[r2SCAN+rVV10] orthorhombic perovskite caesium lead chloride(010) slab, Cl-terminated, with Pb beneath and, on the other side, CsCl-terminated, with Cl beneath: mean surface energy γ = 0.23 J/m^2, mean surface stress (fxx + fyy)/2 (tension positive) = -0.1 N/m
[r2SCAN] Mn3Al5 (I4/mmm), (101) surface, ending in Al over Mn, Al and Mn and, on the other side, ending in Al over Al and Mn: mean surface energy γ = 1.77 J/m^2, mean surface stress (fxx + fyy)/2 (tension positive) = 1.2 N/m
[r2SCAN+rVV10] monoclinic Au1 F1 Te2(100) slab (Cm, No. 8), F-terminated, with Te beneath and, on the other side, Te-terminated, with Au beneath: mean surface energy γ = 0.29 J/m^2, work of cleavage = 35.9 meV/Å^2, mean surface stress (fxx + fyy)/2 (tension positive) = 0.1 N/m
[r2SCAN] tetragonal Ca1 Ge3 Ni5(001) slab (P4/mbm, No. 127), Ca-terminated, with Ge beneath and, on the other side, Ge-terminated, with 2 Ni beneath: mean surface energy γ = 1.20 J/m^2, mean surface stress (fxx + fyy)/2 (tension positive) = 0.1 N/m
[r2SCAN] tetragonal Ge2 Nd1 Rh2(001) slab (I4/mmm, No. 139), Nd-terminated, with Ge beneath and, on the other side, Ge-terminated, with 2 Rh beneath: mean surface energy γ = 1.25 J/m^2, mean surface stress (fxx + fyy)/2 (tension positive) = 0.1 N/m
[r2SCAN+rVV10] tetragonal Cd4 S1 Se1 Te2(001) slab (I-42m, No. 121), terminated by half a layer of Cd, with SeS beneath and, on the other side, terminated by half a layer of Cd, with 2 Te beneath: mean surface energy γ = 0.52 J/m^2, mean surface stress (fxx + fyy)/2 (tension positive) = 0.0 N/m
[r2SCAN] orthorhombic Cu1 Ge6 Y2(011) slab (Amm2, No. 38), terminated by half a layer of Ge, with Ge and Ge beneath and, on the other side, terminated by half a layer of Ge, with Y, Ge and Ge beneath: mean surface energy γ = 0.91 J/m^2, mean surface stress (fxx + fyy)/2 (tension positive) = 1.0 N/m
[r2SCAN] tetragonal Au1 Mg4 Pt3(101) slab (P4/mmm, No. 123), terminated by half a layer of Pt, with Mg and Au beneath and, on the other side, terminated by half a layer of Pt, with Mg beneath: mean surface energy γ = 1.62 J/m^2, mean surface stress (fxx + fyy)/2 (tension positive) = 1.3 N/m
[r2SCAN+rVV10] tetragonal Hg2 Se4 Sn1(001) slab (I-4, No. 82), terminated by half a layer of Hg, with 2 Se beneath: mean surface energy γ = 0.35 J/m^2, mean surface stress (fxx + fyy)/2 (tension positive) = 0.1 N/m
[r2SCAN] tetragonal Ir1 Si3 Tb1(101) slab (I4mm, No. 107), Tb-terminated, with Si beneath and, on the other side, Si-terminated, with Si and Ir beneath: mean surface energy γ = 1.40 J/m^2, mean surface stress (fxx + fyy)/2 (tension positive) = 1.5 N/m
[r2SCAN] hexagonal Ca1 Zn5(10-10) slab (P6/mmm, No. 191), Zn-terminated, with 2 Zn beneath and, on the other side, CaZn-terminated, with Zn beneath: mean surface energy γ = 1.04 J/m^2, mean surface stress (fxx + fyy)/2 (tension positive) = 0.7 N/m
[r2SCAN] rhombohedral C4 O1 Zr5(10-11) slab (R-3m, No. 166), Zr-terminated, with O and C beneath and, on the other side, Zr-terminated, with C beneath: mean surface energy γ = 2.89 J/m^2, mean surface stress (fxx + fyy)/2 (tension positive) = -0.5 N/m
[r2SCAN] tetragonal Ag2 Cu2 O3(101) slab (I41/amd, No. 141), O-terminated, with Ag3Cu beneath and, on the other side, terminated by 2 O, with AgCu3 beneath: mean surface energy γ = 0.82 J/m^2, energy of the lowest unoccupied surface state below the CBM = 0.45 eV, mean surface stress (fxx + fyy)/2 (tension positive) = 1.3 N/m
[r2SCAN] Ag2BeGeS4 (I-4), (001) surface, ending in half a plane of AgBe over 2 S: mean surface energy γ = 0.63 J/m^2, energy of occupied surface states above the valence band maximum = 0.42 eV, mean surface stress (fxx + fyy)/2 (tension positive) = -0.5 N/m
[r2SCAN] orthorhombic As2 Mo1 V1(011) slab (Pmc21, No. 26), As-terminated, with As and VMo beneath: mean surface energy γ = 1.30 J/m^2, mean surface stress (fxx + fyy)/2 (tension positive) = 2.9 N/m
[r2SCAN+rVV10] Bi8Te3 (R-3m), (01-12) surface, ending in Bi over Te and Bi and, on the other side, ending in Te over Bi: mean surface energy γ = 0.52 J/m^2, mean surface stress (fxx + fyy)/2 (tension positive) = 0.7 N/m
[r2SCAN] pyrite-type silicon diphosphide(110) slab (Pa-3, No. 205), terminated by SiP2 (out of Si2P2), with P beneath and, on the other side, P-terminated, with Si (out of Si2P2) and P beneath: mean surface energy γ = 0.99 J/m^2, mean surface stress (fxx + fyy)/2 (tension positive) = 1.5 N/m
[r2SCAN] ScRh3Ga2 (P-3m1), (0001) surface, ending in Rh over Ga and, on the other side, ending in Ga over Rh: mean surface energy γ = 1.88 J/m^2, mean surface stress (fxx + fyy)/2 (tension positive) = 1.3 N/m
[r2SCAN] CuAl (P21/m), (001) surface, ending in half a plane of Al over Al and Cu and, on the other side, ending in half a plane of Al over Cu: mean surface energy γ = 1.67 J/m^2, mean surface stress (fxx + fyy)/2 (tension positive) = 2.3 N/m
[r2SCAN] YPd2O4 (I41/a), (211) surface, ending in Pd over 2 O and, on the other side, ending in 2 O over YO: mean surface energy γ = 1.49 J/m^2, mean surface stress (fxx + fyy)/2 (tension positive) = 1.5 N/m
[r2SCAN] tetragonal Al1 In3 Sc4(001) slab (P4/mmm, No. 123), Sc-terminated, with Al beneath and, on the other side, In-terminated, with Sc, In, Sc and In beneath: mean surface energy γ = 1.54 J/m^2, mean surface stress (fxx + fyy)/2 (tension positive) = 0.4 N/m
[r2SCAN] rhombohedral O1 Zr3(0001) slab (R32, No. 155), terminated by 3 Zr, with O beneath and, on the other side, O-terminated, with 3 Zr beneath: mean surface energy γ = 1.94 J/m^2, mean surface stress (fxx + fyy)/2 (tension positive) = 0.6 N/m
[r2SCAN] Cu3In2GaSe6 (C2), (001) surface, ending in Se over CuIn and, on the other side, ending in CuInSe over Se: mean surface energy γ = 0.41 J/m^2, mean surface stress (fxx + fyy)/2 (tension positive) = 0.4 N/m
[r2SCAN] Co5Al4Si (P4/mmm), (001) surface, ending in Co over Si and, on the other side, ending in Al over Co, Al, Co, Al and Co: mean surface energy γ = 2.58 J/m^2, mean surface stress (fxx + fyy)/2 (tension positive) = 1.5 N/m
[r2SCAN] orthorhombic Al2 In1 Pd3 Y3(010) slab (Amm2, No. 38), Pd-terminated, with Y beneath and, on the other side, Al-terminated, with YPdIn beneath: mean surface energy γ = 1.37 J/m^2, mean surface stress (fxx + fyy)/2 (tension positive) = 0.5 N/m
[r2SCAN] EuPt2 (Fd-3m), (111) surface, ending in Pt over Eu and, on the other side, ending in Eu over 3 Pt: mean surface energy γ = 1.43 J/m^2, mean surface stress (fxx + fyy)/2 (tension positive) = 2.5 N/m
[r2SCAN] La5Ti2O12 (C2/m), (11-2) surface, ending in TiO4 over O and 5 La and, on the other side, ending in O over O: mean surface energy γ = 0.57 J/m^2, mean surface stress (fxx + fyy)/2 (tension positive) = 0.3 N/m
[r2SCAN] TiAs (P63/mmc), (10-11) surface, ending in As over Ti and As and, on the other side, ending in Ti over As: mean surface energy γ = 1.31 J/m^2, mean surface stress (fxx + fyy)/2 (tension positive) = 0.7 N/m
[r2SCAN] rhombohedral Ba1 Pt3(10-11) slab (R-3m, No. 166), Pt-terminated, with Ba beneath and, on the other side, Pt-terminated, with Pt and Ba beneath: mean surface energy γ = 1.42 J/m^2, mean surface stress (fxx + fyy)/2 (tension positive) = 1.1 N/m
[r2SCAN] monoclinic Cu1 Ir1 O6 Sr3(110) slab (C2/c, No. 15), SrO-terminated, with O beneath and, on the other side, Cu-terminated, with O beneath: mean surface energy γ = 1.13 J/m^2, mean surface stress (fxx + fyy)/2 (tension positive) = 0.8 N/m
[r2SCAN] Hg2GeSiP4 (I-4), (110) surface, ending in P over HgGe and, on the other side, ending in P over HgSi: mean surface energy γ = 0.67 J/m^2, energy of the lowest unoccupied surface state below the CBM = 0.18 eV, mean surface stress (fxx + fyy)/2 (tension positive) = 0.8 N/m
[r2SCAN] tetragonal B2 Ga1 Rh5 Sc2(210) slab (P4/mbm, No. 127), Sc-terminated, with Rh (out of Rh3Ga) and Sc beneath and, on the other side, Sc-terminated, with Rh2Ga (out of Rh3Ga) and Sc beneath: mean surface energy γ = 2.35 J/m^2, mean surface stress (fxx + fyy)/2 (tension positive) = 2.0 N/m